formula & symmetry & functional & result \\
\hline
monoclinic CoV$_2$O$_{10}$P$_2$ & P2$_1$/c, monoclinic & r2SCAN+U & maximum local magnetic moment 2.61 Bohr magnetons; magnetization 0.00 T; energy of the lowest non-ferromagnetic order relative to the ferromagnetic state -2 meV per magnetic atom \\
Bi$_{2}$MgSnO$_{6}$ & R3 & Boltzmann equation in the hybrid HSE06 & coherence (tunnelling) conductivity normalised to total κ$_L$ at 300 K (HSE06 + BTE) 10.18 %; κ$_L$,max/κ$_L$,min at 300 K (HSE06, BTE) 1.02; lowest principal lattice thermal conductivity (LTC) at 300 K from an HSE06 phonon BTE calculation 3.74 W/m·K; average fractional linewidth Γ/ω at T = 300 K from the HSE06 phonon BTE 3.65 %; HSE06 lattice thermal conductivity κ$_{lat}$ at 300 K, averaged over x, y and z 3.76 W/m·K \\
cubic RuBi$_{12}$O$_{20}$ & I23, cubic & r²SCAN & TDDFT absorption depth at 30.4 nm 15.9 nm; TDDFT absorption depth at 58.4 nm 16.5 nm; TDDFT reflectance at 30.4 nm 0.60 %; TDDFT reflectance at 58.4 nm 4.5 % \\
Hf2NbTe2 & I4/mmm & r2SCAN+rVV10 & net magnetization 0.00 μB per atom \\
orthorhombic TiGeO$_4$ & Cmmm, orthorhombic & HSE06 & computed smallest direct gap 2.90 eV \\
Hg4TeSe3 & R3m & r2SCAN+rVV10 & mean atomic volume 30.4 Å³/atom \\
monoclinic Cd$_3$Ni$_3$As$_4$O$_{16}$ & P2$_1$/c, monoclinic & Boltzmann equation in r2SCAN+U & κ$_C$/(κ$_P$ + κ$_C$) at T = 300 K (r2SCAN+U phonon BTE) 60.75 %; mean phonon Γ/ω at 300 K (r2SCAN+U BTE) 5.49 % \\
rhombohedral ZrUC$_2$ & R$\bar{3}$m, rhombohedral & time-dependent r2SCAN & energy of the dominant peak in the electron energy-loss spectrum from time-dependent DFT 20.1 eV \\